Calculated properties

Pt6STe5 in Cm was studied in PBEsol, where its a-axis lattice constant equals 6.748 Å, its cell length b equals 11.67 Å, its lattice constant c equals 6.987 Å, its D$_{calc}$ equals 11.76 g/cm^3, its mean nearest-neighbour (NN) spacing equals 2.506 Å and its interaxial angle β in the conventional cell equals 109.2 °.
A sheet of Al$_4$S$_2$SeTe was studied in HSE06 (remark: doubtful), where its valence band maximum below the vacuum level equals 5.93 eV.
Cu substituting for Zn (site 2 of 3) in Cd2Zn3S5 in Cm (1 in 9) was studied in PW91 (remark: doubtful: it includes the strain energy of another functional's geometry), where its substitution energy E$_{sub}$ equals 1.77 eV.
As$_{S}$ in Cd$_2$SSe in #129 (1 in 8) was studied in r²SCAN+rVV10, where its electronic DOS in a window of about ±0.4 eV centered on the Fermi energy equals 0.251 states/eV per atom.
Within LDA, the zinc-blende indium antimonide (110) surface in #216 (9.2 Å film) is found to have an electron affinity (EA) of 3.92 eV. As measured, it has an electron affinity of 4.59 eV (single crystal, (110) face, photoelectric threshold minus gap).
AlGa$_2$P$_3$ in #44 was studied in PBE0@PBE, where its calculated band gap equals 3.03 eV.
SeTeZn$_2$ in #115 was studied in HSE06@PBE, where its calculated band gap equals 1.80 eV. Experimentally, ZnSe0.5Te0.5 (alloy, F-43m) has a band gap of 2.3 eV.
Within rSCAN, Ge substituting for Bi (next to 2 La, 7 Li and 1 Y) in Li6LaYBi4 in P2/m (1 in 8) is found to have a calculated HOMO-LUMO gap of 0.000 eV.
Within revPBE+D3(BJ), the (111) surface of fluorite CdF2 in Fm-3m (15.9 Å film) is found to have a valence band maximum below the vacuum level of 8.13 eV. In the lab, CdF2 (Fm-3m) shows an ionisation energy of 11.7 eV (photoemission threshold, Ar-sputtered and annealed surface, UPS).
A sheet of 2H-SnS2 in P-3m1 (1 layer) was studied in LDA, where its valence band maximum below the vacuum level equals 6.92 eV. Measurements on SnS2 (P-3m1) find an ionisation energy of 6.44 eV (single crystal, 300 K, slight surface contamination, possible band bending, XPS).
MgO$_4$Sn$_3$ in #8 was studied in PBE+D3, where its calculated band gap equals 1.15 eV.
the C$_2$NbV (10$\bar{1}$0) surface in #166 (3.6 Å film) was studied in PBEsol, where its calculated band gap equals 0.00 eV.
A sheet of GaN was studied in HSE06, where its valence band maximum below the vacuum level equals 6.00 eV.
Within PBE, the MoSi2-type Ti$_2$Zn (001) surface in #139 (10.7 Å film) (remark: doubtful: it includes the strain energy of another functional's geometry) is found to have an E$_{surf}$ of 2.29 J/m^2.
Within r²SCAN+D4, Bi$_2$SSb$_2$Se$_3$Te$_2$ in #8 (remark: doubtful: it includes the strain energy of another functional's geometry) is found to have a heat of formation of -0.27 eV per atom.
the silicon carbide (100) surface in #12 (14.9 Å film) was studied in r²SCAN+D3(BJ), where its electron affinity (EA) equals 3.50 eV. In the lab, SiC (4H, P63mc) shows an electron affinity of 3.1 eV.